[HSE06 ΔSCF on r2SCAN+rVV10 geometries] bare monoclinic HfO2(001), surface O atom (bonded to 2 Hf, and to C of the adsorbate; level with the adsorbate-free surface's top heavy atom) beside intact adsorbed C2H4, coverage 0.95 per nm² (remark: its lab check passed, but had no case like this; the surface is metastable, as it has a lower form; a bond of the surface opens): core-level O 1s binding energy (from the vacuum level of the adsorbate-free surface, calibrated to one measured line) = 537.06 eV, core-level O 1s binding-energy shift (relative to the substrate's own line) = 1.02 eV